We ran r2SCAN on Ta2AsPO10 [C2, #5] and found that its energy of mixing from TaPO5 and TaAsO5 in the C2/c structure is 4.187 meV/atom.